Computed values

Formula; Symmetry; Case; Functional; Result
GeSi13; R3; Al substituting for Si (site 2 of 5), 1 in 39; DFT (r2SCAN); "lattice constant a 10.25 Å; lattice constant c 9.445 Å; mean distance from the doped site to its 4 nearest neighbours 2.430 Å; change in volume per atom 0.619 %"
YRh4Ga2Al; R-3m; -; DFT (r2SCAN); "lattice constant a 4.334 Å; lattice constant c 22.16 Å"